{"formula": "MnFe5Co6", "sg": "Immm, #71", "xc": "r2SCAN", "states at the Fermi level per eV per atom of its element (Mn 3d)": 0.18, "states at the Fermi level per eV per atom of its element (Fe 3d)": 0.12, "states at the Fermi level per eV per atom of its element (Co 3d)": 0.079}
{"formula": "Mo3Al4Si2", "sg": "C2, #5", "xc": "r2SCAN", "states at the Fermi level per eV per atom of its element (Mo 4d)": 1.14, "states at the Fermi level per eV per atom of its element (Al 3p)": 0.13, "states at the Fermi level per eV per atom of its element (Si 3p)": 0.13}
{"formula": "CaIrSn", "sg": "P4/nmm, #129", "xc": "r2SCAN", "states at the Fermi level per eV per atom of its element (Ca 3d)": 0.44, "states at the Fermi level per eV per atom of its element (Ir 5d)": 0.34, "states at the Fermi level per eV per atom of its element (Sn 5s)": 0.017, "states at the Fermi level per eV per atom of its element (Sn 5p)": 0.39}
{"formula": "Ba2RhPdGe", "sg": "P4/nmm", "xc": "r2SCAN", "states at the Fermi level per eV per atom of its element (Ba 5d)": 0.46, "states at the Fermi level per eV per atom of its element (Rh 4d)": 0.36, "states at the Fermi level per eV per atom of its element (Pd 4d)": 0.030, "states at the Fermi level per eV per atom of its element (Ge 4s)": 0.012, "states at the Fermi level per eV per atom of its element (Ge 4p)": 0.24}
{"formula": "Ba8Pd3Au2", "sg": "Cmmm", "xc": "r2SCAN", "states at the Fermi level per eV per atom of its element (Ba 5d)": 0.72, "states at the Fermi level per eV per atom of its element (Pd 4d)": 0.090, "states at the Fermi level per eV per atom of its element (Au 5d)": 0.039}
{"formula": "NiRhAu2", "sg": "P4mm, #99", "xc": "r2SCAN", "states at the Fermi level per eV per atom of its element (Ni 3d)": 0.78, "states at the Fermi level per eV per atom of its element (Rh 4d)": 0.95, "states at the Fermi level per eV per atom of its element (Au 5d)": 0.13}
{"formula": "Ca6Ag2Al", "sg": "Immm, #71", "xc": "r2SCAN", "states at the Fermi level per eV per atom of its element (Ca 3d)": 0.56, "states at the Fermi level per eV per atom of its element (Ag 4d)": 0.029, "states at the Fermi level per eV per atom of its element (Al 3p)": 0.95}
{"formula": "Ca2Zn4In3Al", "sg": "P-4m2, #115", "xc": "r2SCAN", "states at the Fermi level per eV per atom of its element (Ca 3d)": 0.35, "states at the Fermi level per eV per atom of its element (Zn 3d)": 0.011, "states at the Fermi level per eV per atom of its element (In 5s)": 0.033, "states at the Fermi level per eV per atom of its element (In 5p)": 0.59, "states at the Fermi level per eV per atom of its element (Al 3p)": 0.37}
{"formula": "YMnIr", "sg": "Imma", "xc": "r2SCAN", "states at the Fermi level per eV per atom of its element (Y 4d)": 0.65, "states at the Fermi level per eV per atom of its element (Mn 3d)": 0.56, "states at the Fermi level per eV per atom of its element (Ir 5d)": 0.29}
{"formula": "RbCuPuTeSe2", "sg": "P2_1/m, #11", "xc": "r2SCAN+rVV10", "states at the Fermi level per eV per atom of its element (Cu 3d)": 0.15, "states at the Fermi level per eV per atom of its element (Pu 6d)": 0.054, "states at the Fermi level per eV per atom of its element (Pu 5f)": 2.09, "states at the Fermi level per eV per atom of its element (Te 5s)": 0.003, "states at the Fermi level per eV per atom of its element (Te 5p)": 0.26, "states at the Fermi level per eV per atom of its element (Se 4p)": 0.037}
{"formula": "Li2V6O13", "sg": "C2/m", "xc": "r2SCAN+U", "states at the Fermi level per eV per atom of its element (V 3d)": 0.65, "states at the Fermi level per eV per atom of its element (O 2p)": 0.12}
{"formula": "Sc3Mo2Ge4", "sg": "Pnma", "xc": "r2SCAN", "states at the Fermi level per eV per atom of its element (Sc 3d)": 0.76, "states at the Fermi level per eV per atom of its element (Mo 4d)": 1.06, "states at the Fermi level per eV per atom of its element (Ge 4s)": 0.010, "states at the Fermi level per eV per atom of its element (Ge 4p)": 0.17}
{"formula": "Ca2InGa", "sg": "Fm-3m, #225", "xc": "r2SCAN", "states at the Fermi level per eV per atom of its element (Ca 3d)": 0.31, "states at the Fermi level per eV per atom of its element (In 5s)": 0.034, "states at the Fermi level per eV per atom of its element (In 5p)": 0.52, "states at the Fermi level per eV per atom of its element (Ga 4s)": 0.070, "states at the Fermi level per eV per atom of its element (Ga 4p)": 0.42}
{"formula": "Ba2PtGe3", "sg": "Fmmm", "xc": "r2SCAN", "states at the Fermi level per eV per atom of its element (Ba 5d)": 0.46, "states at the Fermi level per eV per atom of its element (Pt 5d)": 0.36, "states at the Fermi level per eV per atom of its element (Ge 4s)": 0.014, "states at the Fermi level per eV per atom of its element (Ge 4p)": 0.48}
{"formula": "Ti3Mn2Rh", "sg": "P4/mmm, #123", "xc": "r2SCAN", "states at the Fermi level per eV per atom of its element (Ti 3d)": 0.26, "states at the Fermi level per eV per atom of its element (Mn 3d)": 0.68, "states at the Fermi level per eV per atom of its element (Rh 4d)": 0.16}
{"formula": "Rh2CuAl", "sg": "Fm-3m, #225", "xc": "r2SCAN", "states at the Fermi level per eV per atom of its element (Rh 4d)": 1.13, "states at the Fermi level per eV per atom of its element (Cu 3d)": 0.63, "states at the Fermi level per eV per atom of its element (Al 3p)": 0.17}